Computed values

At the r2SCAN+SOC level, a substitutional hafnium impurity at the aluminum site (Hf_Al) (6-fold site) in delta-Al3Pd2 (#164) (1 in 27) (remark: doubtful: it includes the strain energy of another functional's geometry) shows a substitutional energy of 1.00 eV.
According to r2SCAN+SOC, neutral strontium on the gold site (Sr_Au) in AuPt3Sr2As4 (#115) (40-atom cell, from the pure elements) (remark: doubtful: it includes the strain energy of another functional's geometry) has an E_form of -0.49 eV.
According to r2SCAN+D3(BJ), an orthorhombic perovskite VCaO3(100) slab (8.0 Å film) has a net magnetic moment μ of 0.20 μB/atom.
At the r2SCAN+D3(BJ)+SOC level, AuNb2C (#63) shows an electronic DOS in a window of about ±0.4 eV centered on the Fermi energy of 0.509 states/eV per atom.
According to DFT-r2SCAN, a substitutional mercury impurity at the indium site (Hg_In) in InNaSe2 (#166) (1 in 7) has a net spin magnetisation per cell of 1 Bohr magnetons and a largest on-site spin moment of 0.081 Bohr magnetons.
At the DFT-HSE06 level, Sr2NaO6At (#225) shows a calculated band gap of 3.02 eV.
At the r2SCAN+D3(BJ) level, a 2D sheet of Hf5S6Se4 (#12) (1 layer) shows an average nearest-neighbour interatomic distance of 2.570 Å, an out-of-plane distance between the outermost atoms of 3.287 Å, an a-axis lattice constant of 3.694 Å and a b-axis lattice constant of 31.86 Å.
At the DFT-PBEsol level, a (010) film of SrMg5In6 (about 7 Å thick ({110} on the underlying tetragonal axes), with Sn for the outermost In) shows a calculated band gap of 0.00 eV.
At the AM05 level, neutral gold in an interstitial position (Au_i) in EuGe2-type barium silicide (27-atom cell) shows an electronic DOS in a window of about ±0.4 eV centered on the Fermi energy of 0.308 states/eV per atom.
According to optPBE-vdW, a GaInYLa(110) slab (#99) (5.2 Å film) has an electronic DOS in a window of about ±0.2 eV centered on the Fermi energy of 0.985 states/eV per atom.
According to DFT-r2SCAN, the (001) surface of SrN (strontium mononitride) (#12) (13.3 Å film) has an E_surf of 0.58 J/m2.
According to HLE16, the (010) surface of Ba2SiO4 (dibarium silicate) (#11) (8.5 Å film) has an electron affinity of 2.02 eV.